Simulation summary

With r2SCAN meta-GGA, we obtain for Ca2MnRh4Sb3 [P-4m2] a shortest Rh–Sb distance of 2.55 angstrom, a shortest Mn–Rh distance of 2.58 angstrom and a shortest Ca–Rh distance of 3.31 angstrom. Calculations on tetragonal ZrNi15Zn4 intermetallic [P4/mmm] with r2SCAN meta-GGA yield a nearest-neighbour spacing d(Ni–Ni) of 2.48 angstrom, a shortest Ni–Zn distance of 2.48 angstrom and a shortest Zr–Ni distance of 2.54 angstrom. With r2SCAN+U, we obtain for PbMn2OsO8 [Cmmm] a shortest Os–O distance of 1.87 angstrom, a shortest Mn–O distance of 1.90 angstrom and a shortest Pb–O distance of 2.09 angstrom. Calculations on tetragonal sodium dysprosium copper fluoride (NaDyCu2F8) [I422] with r2SCAN meta-GGA yield a shortest Cu–F distance of 1.89 angstrom, a shortest Dy–F distance of 2.27 angstrom and a shortest Na–F distance of 2.39 angstrom. Calculations on monoclinic thallium actinium oxide (TlAcO3) [P21/m] with r2SCAN meta-GGA yield a shortest Tl–O distance of 2.15 angstrom and a shortest Ac–O distance of 2.49 angstrom. With r2SCAN meta-GGA, we obtain for orthorhombic hafnium nickel nitride (Hf4NiN2) [Cmcm] a shortest Hf–N distance of 2.24 angstrom and a shortest Hf–Ni distance of 2.55 angstrom. With r2SCAN+rVV10, we obtain for orthorhombic C8H4N2 [Pmn21] a shortest C–H distance of 1.08 angstrom, a shortest C–N distance of 1.16 angstrom and a nearest-neighbour spacing d(C–C) of 1.39 angstrom. With r2SCAN meta-GGA, we obtain for tetragonal Li4SrIn8 intermetallic [I4/mmm] a shortest Li–In distance of 2.91 angstrom and a shortest Sr–In distance of 3.42 angstrom. With r2SCAN meta-GGA, we obtain for Sr2Ag3RuO6 [C2/m] a shortest Ru–O distance of 1.97 angstrom, a shortest Ag–O distance of 2.05 angstrom and a shortest Sr–O distance of 2.48 angstrom. Calculations on triclinic C9H14BrCl3 [P-1] with r2SCAN+rVV10 yield a shortest C–H distance of 1.09 angstrom, a nearest-neighbour spacing d(C–C) of 1.51 angstrom, a shortest C–Cl distance of 1.79 angstrom and a shortest C–Br distance of 2.01 angstrom. With r2SCAN meta-GGA, we obtain for cubic Y4AsSe3 [Pm-3m] a shortest Y–As distance of 2.89 angstrom and a shortest Y–Se distance of 2.89 angstrom. With r2SCAN meta-GGA, we obtain for monoclinic platinum gold antimonide (PtAuSb4) [P21/c] a shortest Pt–Sb distance of 2.69 angstrom and a shortest Au–Sb distance of 2.77 angstrom. Calculations on monoclinic potassium cadmium uranium selenide (K2CdU2Se6) [C2/m] with r2SCAN+rVV10 yield a shortest U–Se distance of 2.83 angstrom, a shortest Cd–Se distance of 2.86 angstrom and a shortest K–Se distance of 3.27 angstrom. Calculations on Sc3Rh2Si2 [Pbcm] with r2SCAN meta-GGA yield a shortest Rh–Si distance of 2.40 angstrom and a shortest Sc–Rh distance of 2.71 angstrom. Calculations on orthorhombic La4Y3 intermetallic [Immm] with r2SCAN meta-GGA yield a nearest-neighbour spacing d(La–La) of 3.69 angstrom and a nearest-neighbour spacing d(Y–Y) of 3.70 angstrom. Calculations on orthorhombic yttrium rhenium boride (YReB4) [Pbam] with r2SCAN meta-GGA yield a nearest-neighbour spacing d(B–B) of 1.74 angstrom, a shortest Re–B distance of 2.32 angstrom and a shortest Y–B distance of 2.66 angstrom. Calculations on tetragonal Y4Pd3Al16 intermetallic [P4/mmm] with r2SCAN meta-GGA yield a shortest Pd–Al distance of 2.49 angstrom, a nearest-neighbour spacing d(Al–Al) of 2.63 angstrom and a shortest Y–Al distance of 3.03 angstrom. With r2SCAN meta-GGA, we obtain for orthorhombic thorium ruthenium boride (Th2RuB10) [Pbam] a nearest-neighbour spacing d(B–B) of 1.67 angstrom, a shortest Ru–B distance of 2.23 angstrom and a shortest Th–B distance of 2.95 angstrom. With r2SCAN+rVV10, we obtain for monoclinic cadmium indium telluride (Cd3In2Te6) [C2] a shortest Cd–Te distance of 2.78 angstrom and a shortest In–Te distance of 2.78 angstrom. Calculations on BaCa5Zn6 [Cmmm] with r2SCAN meta-GGA yield a shortest Ca–Zn distance of 3.11 angstrom and a shortest Ba–Zn distance of 3.32 angstrom. Calculations on orthorhombic magnesium cadmium oxide (MgCdO2) [Pmmn] with r2SCAN meta-GGA yield a shortest Mg–O distance of 2.09 angstrom and a shortest Cd–O distance of 2.25 angstrom. With r2SCAN meta-GGA, we obtain for cubic lithium strontium rhodium oxide (LiSr2RhO6) [Fm-3m] a shortest Rh–O distance of 1.91 angstrom, a shortest Li–O distance of 2.01 angstrom and a shortest Sr–O distance of 2.77 angstrom. Calculations on tetragonal ScPd6In intermetallic [P4/mmm] with r2SCAN meta-GGA yield a shortest Pd–In distance of 2.81 angstrom, a nearest-neighbour spacing d(Pd–Pd) of 2.81 angstrom and a shortest Sc–Pd distance of 2.81 angstrom. Calculations on Rb2Nd2PaS6 [C2/m] with r2SCAN+rVV10 yield a shortest Pa–S distance of 2.74 angstrom, a shortest Nd–S distance of 2.84 angstrom and a shortest Rb–S distance of 3.35 angstrom. Calculations on Hf4N3 [C2/m] with r2SCAN meta-GGA yield a shortest Hf–N distance of 2.22 angstrom. With r2SCAN+U, we obtain for Sr2MnPdO6 [R-3] a shortest Mn–O distance of 1.92 angstrom, a shortest Pd–O distance of 2.01 angstrom and a shortest Sr–O distance of 2.46 angstrom. Calculations on C14H10O4 [P2/c] with r2SCAN+rVV10 yield a shortest H–O distance of 1.02 angstrom, a shortest C–H distance of 1.08 angstrom, a shortest C–O distance of 1.24 angstrom and a nearest-neighbour spacing d(C–C) of 1.39 angstrom. Calculations on Y3FeGa3Ge2 [P-62m] with r2SCAN meta-GGA yield a shortest Fe–Ga distance of 2.60 angstrom, a shortest Ga–Ge distance of 2.78 angstrom and a shortest Y–Fe distance of 2.83 angstrom. With r2SCAN meta-GGA, we obtain for hexagonal Mg4RhPtSn2 intermetallic [P-6m2] a shortest Pt–Sn distance of 2.63 angstrom, a shortest Rh–Sn distance of 2.63 angstrom, a shortest Mg–Rh distance of 2.76 angstrom and a shortest Mg–Pt distance of 2.83 angstrom. Calculations on tetragonal barium platinum tin antimonide (Ba2Pt4SnSb3) [P-4m2] with r2SCAN meta-GGA yield a shortest Pt–Sb distance of 2.71 angstrom, a shortest Pt–Sn distance of 2.71 angstrom and a shortest Ba–Pt distance of 3.54 angstrom. With r2SCAN+rVV10, we obtain for rhombohedral titanium ditelluride (TiTe2) [R-3m] a shortest Ti–Te distance of 2.77 angstrom. With r2SCAN+rVV10, we obtain for RbAcHgSe3 [P21/m] a shortest Hg–Se distance of 2.61 angstrom, a shortest Ac–Se distance of 3.06 angstrom and a shortest Rb–Se distance of 3.43 angstrom.